compound; space group; method; result; expt.
B2 ScCu; Pm-3m, cubic; r²SCAN; "density 5.32 g/cm³; energy above competing phases -36 meV/atom; cohesive energy 4.23 eV/atom; states at Fermi level 0.62 per eV per atom"; -
rhombohedral stannous sulfide (SnS); R3m, rhombohedral; r2SCAN+rVV10; "density 5.10 g/cm³; cohesive energy 3.70 eV/atom"; SnS (Pnma): density = 5.08 g/cm³ (288 to 298 K), cohesive energy = 682 kJ/mol, or 3.53 eV per atom (heats of formation)
monoclinic Cu2Ga2Te3S; C2, monoclinic; r²SCAN; "density 5.68 g/cm³; energy above competing phases 30 meV/atom; cohesive energy 3.31 eV/atom"; -
rhombohedral ScTi4C2N3; R-3m, rhombohedral; r²SCAN; "density 4.99 g/cm³; cohesive energy 6.87 eV/atom; states at Fermi level 0.254 per eV per atom"; -
Na3SrAu; Cmcm; r2SCAN+rVV10; "density 3.40 g/cm³; energy above competing phases 29 meV/atom; cohesive energy 2.12 eV/atom; states at Fermi level 0.46 per eV per atom"; -
orthorhombic aluminium monoxycarbide (Al2CO); Pna21, orthorhombic; r²SCAN; "density 3.06 g/cm³; energy above competing phases 81 meV/atom; cohesive energy 5.84 eV/atom"; Al2CO (wurtzite type, P63mc): density = 3.09 g/cm³ (X-ray density, x-ray diffraction)
trigonal Ba3SeS2; P-3m1, trigonal; r²SCAN; "density 4.48 g/cm³; energy above competing phases 4 meV/atom; cohesive energy 4.84 eV/atom"; -
tetragonal lithium tetrahydridoborate (LiBH4); P42/mnm, tetragonal; rev-vdW-DF2; "density 0.76 g/cm³; energy above competing phases 5 meV/atom"; LiBH4 (phase not stated): density = 0.66 g/cm³ (298 K, orthorhombic)
orthorhombic Ta7B4C4; Immm, orthorhombic; r2SCAN+rVV10; "density 14.03 g/cm³; energy above competing phases -15 meV/atom; cohesive energy 8.42 eV/atom; states at Fermi level 0.17 per eV per atom"; -
RhIrB2; P-6m2; r²SCAN; "density 12.78 g/cm³; energy above competing phases 6 meV/atom; cohesive energy 6.58 eV/atom; states at Fermi level 0.13 per eV per atom"; -
Tl2La2SnTe5; Cm; r2SCAN+rVV10; "density 6.63 g/cm³; energy above competing phases 17 meV/atom; cohesive energy 4.01 eV/atom"; -
monoclinic RbAg(IO3)4; C2, monoclinic; r²SCAN; "density 4.95 g/cm³; energy above competing phases 20 meV/atom; cohesive energy 2.81 eV/atom"; -